Computed values

Formula; Space group; Functional; Elastic constant C44 [GPa]; Poisson's ratio (Hill average); Longitudinal speed of sound in a polycrystal [km/s]; Transverse speed of sound in a polycrystal [km/s]; Elastic Debye temperature [K]
tetragonal Y3ScCu4; P4/mmm; PET-OMat-S (machine-learned potential); 36.34; 0.301; 4.468; 2.382; 292.1
trigonal La3In2Ga; P-3m1; MACE-MPA-0 (machine-learned potential); 13.66; 0.347; 3.233; 1.566; 169.4